Calculated properties

PBEsol+U run on K2UO4 [I4/mmm], Pu substituting for U, 1 in 5 finished: total magnetization of the cell = 2 μB, largest local magnetic moment (spin contribution) = 1.937 μB
HSE run on PbSnRu2O6 [R3], neutral Ru vacancy (site 2 of 2), 30-atom cell (remark: doubtful) finished: total magnetization of the cell = 4.873 μB, largest local magnetic moment (spin contribution) = 1.452 μB
HSE06+D3(BJ) run on Cl2 Mg2 Te1 [R-3m, no. 166], substitutional Sb impurity at the Te site (Sb_Te), 14.3% Sb (remark: doubtful) finished: total magnetization of the cell = 0.000 μB, largest local magnetic moment (spin contribution) = 0.000 μB
AM05 run on pyrite-type GeN2, substitutional Ag impurity at the Ge site (Ag_Ge), 1 in 16 finished: total magnetization of the cell = 1 μB, largest local magnetic moment (spin contribution) = 0.277 μB
BEEF-vdW run on yttrium fluoroselenide [Pnma, no. 62], substitutional P impurity at the Se site (P_Se), 1 in 8 finished: total magnetization of the cell = 1.001 μB, largest local magnetic moment (spin contribution) = 0.314 μB
TASK run on ordered Ba0.5Sr0.5Ga2O4 [Imm2, no. 44], neutral vacancy on the Ga sublattice (V_Ga), 28-atom cell finished: total magnetization of the cell = 3.003 μB, largest local magnetic moment (spin contribution) = 0.726 μB
SCAN+rVV10 run on WCl2Br2 [Immm], neutral Br vacancy (site 1 of 2), 30-atom cell (remark: doubtful) finished: total magnetization of the cell = 0.043 μB, largest local magnetic moment (spin contribution) = 0.060 μB
SOGGA run on Sr2Mn2OSe2F2 [I4/mmm], As substituting for Se, 1 in 8 (remark: doubtful) finished: total magnetization of the cell = 0.000 μB, largest local magnetic moment (spin contribution) = 4.065 μB